[PBEsol+DMFT] delafossite PdCoO2 (space group R-3m), +2.4% biaxial strain in the (0001) plane: maximum PM-phase persistent d-shell moment = 0.059 Bohr magnetons, largest instantaneous d-shell magnetic moment = 1.039 Bohr magnetons, ratio of the quasiparticle effective mass to the band mass = 1.244
[MACE-MPA-0 (machine-learned potential)] BaCaAg₄Si₄ (space group Cmmm): formation energy = -0.3 eV/atom